DFT results

crystal; symmetry; theory; result
tetragonal K4PdH4Te; I4/mmm; r²SCAN; net magnetic moment μ 0.0 μB per atom
YAlC; Cmcm; PBEsol; resistivity of a square wire of width 8 nm at 300 K 39.7 micro-ohm cm
orthorhombic Si2H2Te; Cmcm; r2SCAN+rVV10; net magnetic moment μ 0.0 μB per atom
orthorhombic PtZnGe; Pnma; r²SCAN; "ρ 11.38 g/cm3; E_coh 3.98 eV atom⁻¹; DOS at the Fermi level 0.34 per eV per atom"